First-principles data

HSE06 gives oxygen vacancy with incorporated hydrogen near the interface between amorphous HfO2 and the amorphous In2O3 beneath it (a-HfO2 side of interface 1, d = 5.4 Å) (remark: one site in one model; one charge is only metastable; the passivant doesn't stay bonded at the defect; includes a wider rearrangement of the stack; this method missed its lab check) a trap energy ET − EV for the +3/+1 transition, with respect to the a-In2O3 valence band of 3.38 eV.